DFT results

Formula  Symmetry  Method  Work function [eV]
ScPd2Ga(2 1 1) surface  Fm-3m  DFT (r2SCAN)  3.81